First-principles data

HSE06 run on Ag2SiTe3 [Imm2] (remark: doubtful: it includes the strain energy of another functional's geometry) finished: formation energy from the elements = -0.14 eV/atom
mBEEF run on Cu2MgS2 [P-3m1] finished: formation energy from the elements = -0.67 eV/atom
r2SCAN run on Li2CsSeCl [I4mm] finished: formation energy from the elements = -1.72 eV/atom
PBEsol run on Sr3BPO3 [P6_3/mmc] finished: formation energy from the elements = -2.39 eV/atom
r2SCAN run on ZnIr3W2 [P4/mmm] finished: formation energy from the elements = -0.32 eV/atom
PET-OMAD-S (machine-learned potential) run on ordered In0.5Ga0.5Sb [P4/nmm] finished: formation energy from the elements = 0.02 eV/atom
PET-MAD-S 1.6 (machine-learned potential) run on SnAlCu4 [F-43m] finished: formation energy from the elements = 0.01 eV/atom
r2SCAN run on SnIn2MgS4 [I-42m] finished: formation energy from the elements = -0.69 eV/atom
PBEsol run on L10 PtV finished: formation energy from the elements = -0.59 eV/atom
PET-MAD-S 1.6 (machine-learned potential) run on GaCaSr [P4/nmm] finished: formation energy from the elements = -0.32 eV/atom
optB88-vdW run on ZnCu2SiSTe3 [Cm] finished: formation energy from the elements = -0.21 eV/atom
HSE06 run on BaSrIn4O8 [Pm] finished: formation energy from the elements = -1.96 eV/atom
rVV10 run on Al2TeSeAt2 [P-1] finished: formation energy from the elements = -0.62 eV/atom
r2SCAN+SOC run on Al2GaPAs2 [Immm] finished: formation energy from the elements = -0.21 eV/atom
PBEsol run on Ba2CdH6 [P-3m1] finished: formation energy from the elements = -0.38 eV/atom
HSE06 run on Zn2HgCdTe4 [P-4m2] finished: formation energy from the elements = -0.52 eV/atom
LDA run on InAu5 [R32] (remark: doubtful: it includes the strain energy of another functional's geometry) finished: formation energy from the elements = -0.08 eV/atom
N12 run on AuPtTi [P4/nmm] finished: formation energy from the elements = -0.67 eV/atom
r2SCAN run on Ga5PBi3Sb [R3m] finished: formation energy from the elements = -0.09 eV/atom
rVV10 run on ZrSSe [C2/m] finished: formation energy from the elements = -1.49 eV/atom
PET-MAD-S 1.6 (machine-learned potential) run on CuPdSr2 [R3m] finished: formation energy from the elements = -0.37 eV/atom
PET-OMat-S (machine-learned potential) run on SnZnHfSc [P4mm] finished: formation energy from the elements = -0.29 eV/atom
PBEsol run on FeLaRa2O6 [Fm-3m] (remark: not the ground state) finished: formation energy from the elements = -2.43 eV/atom
optB88-vdW run on Al3Rh2IrRu3Ti3 [Imm2] (remark: doubtful: it includes the strain energy of another functional's geometry) finished: formation energy from the elements = -0.97 eV/atom